Simulation summary

Mg diffusion along the Σ5 (310)[001] symmetric tilt grain boundary in fcc Rh | PBEsol (remark: the same calculation in r2SCAN missed its lab check) | Mg–V pair migration energy along [1-30] (Rh sites) 1.60 eV | energy barrier for Mg interstitial or interstitialcy migration along [1-30] 0.99 eV